cubic SrHfO3
functional: rSCAN
mean atomic volume: 13.8 Å^3/atom

Pb2OS (space group P-4m2)
functional: DFT-LDA
remark: doubtful: the gap is so narrow that the bands may be crossed or inverted
calculated electronic band gap: 0.11 eV

Cu2Cd (space group P6_3/mmc)
functional: GGA-PBE
density of electronic states g(E) within roughly 0.4 eV on either side of the Fermi level: 0.352 states/eV per atom

Ge2S3Se (space group P3m1)
functional: PBE+D3(BJ)
density of electronic states g(E) within roughly 0.2 eV on either side of the Fermi level: 0.148 states/eV per atom